Calculated properties

We ran r2SCAN+rVV10 on Cs4ZnH6 (space group Cm, monoclinic) and found that its mean Bader basin volume V_Bader of Cs is 40.3 Å³, its mean Bader basin volume V_Bader of Zn is 16.6 Å³ and its mean Bader basin volume V_Bader of H is 16.5 Å³.